compound & symmetry & method & V/N [Å3/atom] \\
\hline
monoclinic copper platinum telluride (CuPtTe₄) & P2/m, No. 10 & r2SCAN+rVV10 & 24 \\